Calculated properties

Calculations on S substituting for Ni at the coincidence interface of NiAl(110) with Si-terminated 3C-SiC(111) (one solute atom per 1.16 nm², matched at 10:14 surface cells, rotated by 10.9°, SiC strained by 1.4% and -0.6%) with r2SCAN meta-GGA (remark: not checked against measurements; an idealized interface, with no sites tried inside the SiC) yield a free-surface segregation energy from a substitutional site in bulk NiAl (negative if bound), solute on the NiAl fracture surface of -3.56 eV.

Calculations on the NiAl(110)/O-terminated α-quartz SiO2(0001) coincidence interface with Ni substituted on Al sites (one antisite atom per 1.74 nm², matched at 15:8 surface cells, rotated by 30°, SiO2 strained by 2.9% and 0.8%) with r2SCAN meta-GGA (remark: not checked against measurements; an idealized interface, with no sites tried inside the SiO2; the partner has distorted; the conductor would break within itself first; the fracture surfaces are metastable; the bare oxygen-rich face may have a lower form) yield a free-surface segregation energy of an antisite atom from a substitutional site in bulk NiAl to the NiAl fracture surface (negative if bound) of -0.74 eV.